Compound; Symmetry; Case; Functional; Remark; ΔE relative to the P3m1 ordered structure (24% unlike pairs) [meV per atom]
Bi2 P2 Sc1 Ti3; P3m1; P3m1 order with 26% unlike pairs; PET-OMAD-S (machine-learned potential); doubtful: a label or description may not fit the structure that was computed; -0.216